First-principles data

triclinic Bi4Pb5Se2Sn2Te11 (space group P-1), temperature: 600, bands: hse06, doping: 19 by Boltzmann transport at a constant relaxation time (r2SCAN's bands fitted to HSE06's, with spin-orbit coupling) => S (p = 10¹⁹ cm⁻³, T = 600 K, constant τ) 207 uV/K, hole conductivity effective mass at 600 K and a carrier concentration of 10¹⁹ cm⁻³ 0.69 m0, p-type complexity factor Nv*K* at 600 K and p = 10¹⁹ cm⁻³ 1.9, p-type PF_max (600 K, τ = 10 fs) 16.9 μW/(cm K²), p-type PF_max (best axis, 600 K, τ = 10 fs) 21.1 μW/(cm K²), p-type power factor anisotropy at 600 K (best-axis peak over worst-axis value at the same doping) 2.2
rhombohedral Au3Cu3Ta2Te8 (space group R3m), temperature: 600, bands: hse06, doping: 19 by Boltzmann transport at a constant relaxation time (r2SCAN's bands fitted to HSE06's, with spin-orbit coupling) => S (p = 10¹⁹ cm⁻³, T = 600 K, constant τ) 355 uV/K, hole conductivity effective mass at 600 K and a carrier concentration of 10¹⁹ cm⁻³ 0.52 m0, p-type complexity factor Nv*K* at 600 K and p = 10¹⁹ cm⁻³ 1.9, p-type PF_max (600 K, τ = 10 fs) 18.2 μW/(cm K²), p-type PF_max (best axis, 600 K, τ = 10 fs) 20.0 μW/(cm K²), p-type power factor anisotropy at 600 K (best-axis peak over worst-axis value at the same doping) 1.4
RbNbSe3 (space group P212121), temperature: 600, bands: hse06, doping: 19 by Boltzmann transport at a constant relaxation time (r2SCAN's bands fitted to HSE06's, with spin-orbit coupling) => S (p = 10¹⁹ cm⁻³, T = 600 K, constant τ) 464 uV/K, hole conductivity effective mass at 600 K and a carrier concentration of 10¹⁹ cm⁻³ 1.42 m0, p-type complexity factor Nv*K* at 600 K and p = 10¹⁹ cm⁻³ 1.5, p-type PF_max (600 K, τ = 10 fs) 17.9 μW/(cm K²), p-type PF_max (best axis, 600 K, τ = 10 fs) 47.5 μW/(cm K²), p-type power factor anisotropy at 600 K (best-axis peak over worst-axis value at the same doping) 19.0
ScInSe2 (space group R-3m), temperature: 600, bands: hse06, doping: 19 by Boltzmann transport at a constant relaxation time (r2SCAN's bands fitted to HSE06's, with spin-orbit coupling) => S (p = 10¹⁹ cm⁻³, T = 600 K, constant τ) 212 uV/K, hole conductivity effective mass at 600 K and a carrier concentration of 10¹⁹ cm⁻³ 0.22 m0, p-type complexity factor Nv*K* at 600 K and p = 10¹⁹ cm⁻³ 1.2, p-type PF_max (600 K, τ = 10 fs) 6.6 μW/(cm K²), p-type PF_max (best axis, 600 K, τ = 10 fs) 12.5 μW/(cm K²), p-type power factor anisotropy at 600 K (best-axis peak over worst-axis value at the same doping) 3.4